Calculated properties

Th$_3$Si$_4$ (001) (Immm, no. 71) by r2SCAN -> workfunction 2.63 eV
CaSc$_2$O$_4$ (calcium scandium oxide) (Pnma, no. 62) by an optimally tuned hybrid (PBE-based) -> computed band gap indirectness (E$_{dir}$ − E$_g$) from the optimally tuned hybrid 0.00 eV, tuned amount of Fock exchange in the short range 27.3 %, Wannier spread Ω of the orbital used for tuning 1.10 Å²
HfCoGe2 (P4/nmm) by r2SCAN -> ΔE$_f$ -0.43 eV/atom
cubic aluminium nitride (F$\bar{4}$3m, no. 216) by r²SCAN+rVV10 -> r2SCAN full-QHA average linear CTE at 300 K 3.1 ppm/K, fraction of the positive contribution to thermal expansion canceled by modes with negative Grüneisen parameters at 300 K (r2SCAN) 2 %; vs experiment: AlN (hexagonal, P63mc): linear thermal expansion coefficient = 5.7 10⁻⁶/K